Calculated properties

We ran r²SCAN molecular dynamics on one impact of a neutral 35 eV Ar atom on fluorinated monoclinic HfO$_{2}$($\bar{1}$11) at a coverage of 18.3 F nm⁻² (θ = 0°, impact point 0.1 Å from the topmost atom, F, trajectory 0.08 Å from F sitting 1.8 Å above the top and 0.69 Å from top-level Hf, T = 0 K) (remark: the total energy wasn't well conserved; one trajectory, not a mean) and found that its maximum O recoil energy in the slab is 1.15 eV, its maximum Hf recoil energy in the slab is 7.36 eV and its maximum F recoil energy in the slab is 19.51 eV.